Q: What does mBJ give for Zn<sub>2</sub>CdS<sub>3</sub> (No. 156) (+1.6% (0001) biaxial strain)?
A: The hole mass (harmonic mean over directions) is 0.813 m_e.

Q: What does PET-MAD-S 1.6 (machine-learned potential) give for In<sub>2</sub>Na<sub>2</sub>S<sub>3</sub> (No. 12)?
A: The shear modulus (Hill average) is 16.49 GPa and the Young's modulus (Hill average) is 42.35 GPa.